DFT results

the copper germanide CuGe2 in C2/m was studied in PET-OMat-S (machine-learned potential), where its E_form equals 0.15 eV/atom.
Within GAM, Cd2LuPt in Cmcm (remark: doubtful: it includes the strain energy of another functional's geometry) is found to have an E_form of -0.30 eV/atom.
Within r²SCAN+rVV10, the Ir-Pt-Ni compound Ir2PtNi in P4/mmm is found to have an E_form of 0.09 eV/atom.
Within HSE06, the Ir-Rh-Sn compound IrRhSn4 in P4/mmm (remark: doubtful: it includes the strain energy of another functional's geometry) is found to have an E_form of -0.47 eV/atom.
the Pd-Ni-Sn compound Pd2NiSn4 in R-3m was studied in rMS-RPBEl (remark: doubtful: it includes the strain energy of another functional's geometry), where its E_form equals -0.41 eV/atom.
the Ta-Mo compound TaMo8 in I4/mmm was studied in SevenNet-0 (machine-learned potential), where its E_form equals -0.09 eV/atom.
Mo4IrRhCu2 in P4/mmm was studied in mBEEF, where its E_form equals 0.07 eV/atom.
HgIn4P4Te in R3m was studied in LDA, where its E_form equals -0.18 eV/atom.
Within GGA-PBEsol, the Au-Ni compound Au4Ni3 in Cm is found to have an E_form of 0.10 eV/atom.
the tin rhenium sulfide SnReS4 in C2/m was studied in rVV10, where its E_form equals -0.40 eV/atom.
the Nb-Cu-Al compound NbCu2Al in Fm-3m was studied in r²SCAN, where its E_form equals -0.08 eV/atom.
the hafnium aluminum nitride Hf2AlN in R-3m was studied in GGA-PBEsol, where its E_form equals -1.15 eV/atom.
MoCo4Al5 in P4/mmm was studied in LDA (remark: doubtful: it includes the strain energy of another functional's geometry), where its E_form equals -0.55 eV/atom.
Within LDA, ordered Ga0.875Al0.125Se in P3m1 (remark: doubtful: it includes the strain energy of another functional's geometry) is found to have an E_form of -0.57 eV/atom.
Within GGA-PBEsol, the Mn-Fe-Co-Pt compound MnFeCo2Pt4 in Pmm2 is found to have an E_form of -0.18 eV/atom.
Within AM05, the magnesium cobalt arsenide MgCo6As4 in P-6m2 (remark: doubtful: it includes the strain energy of another functional's geometry) is found to have an E_form of -0.29 eV/atom.
Within SevenNet-l3i5 (machine-learned potential), the chromium cobalt platinum nitride CrCo2PtN in P4/mmm is found to have an E_form of -0.23 eV/atom.
Within LDA, the sodium zirconium chloride NaZr2Cl6 in P-31m (remark: doubtful: it includes the strain energy of another functional's geometry) is found to have an E_form of -1.86 eV/atom.
Within SevenNet-l3i5 (machine-learned potential), CuAgSn6 in R-3 is found to have an E_form of 0.07 eV/atom.
Within r²SCAN, ordered YAs0.5Sb0.5 in P4/mmm is found to have an E_form of -1.57 eV/atom.
ordered PtSi0.25Ge0.75 in Pmm2 was studied in PET-MAD-S 1.6 (machine-learned potential), where its E_form equals 0.37 eV/atom.
ordered Mg0.125Hg0.875S0.5Se0.5 in P3m1 was studied in PET-OMat-S (machine-learned potential), where its E_form equals -0.30 eV/atom.
the platinum palladium germanide PtPd2Ge4 in R-3m was studied in r²SCAN, where its E_form equals -0.29 eV/atom.
Within RPA@r²SCAN, LiTePSe in R3m is found to have an E_form of -0.25 eV/atom.
TiPt7 in Fm-3m was studied in GGA-PBEsol, where its E_form equals -0.42 eV/atom.
Hf2Fe2Ir4CoNi3Ga4 in Fmm2 was studied in r²SCAN (remark: doubtful: it includes the strain energy of another functional's geometry), where its E_form equals -0.49 eV/atom.
the scandium aluminum gallium oxide Sc6AlGaO in P4/nmm was studied in HSE06 (remark: doubtful: it includes the strain energy of another functional's geometry), where its E_form equals -0.96 eV/atom.
CdMnGe2As4 in I-4 was studied in GGA-PBEsol, where its E_form equals 0.05 eV/atom.
Within GGA-PBEsol, bismuth tantalate (BiTaO4) in Cmc21 is found to have an E_form of -2.31 eV/atom.
Within r²SCAN, the Au-Ag-Cu-Al compound Au4AgCuAl2 in R-3m (remark: doubtful: it includes the strain energy of another functional's geometry) is found to have an E_form of -0.23 eV/atom.
VNbSSe3 in P3m1 was studied in rev-vdW-DF2, where its E_form equals -0.86 eV/atom.
Within LDA, SnCuLiMgSTe3 in P1 is found to have an E_form of -0.53 eV/atom.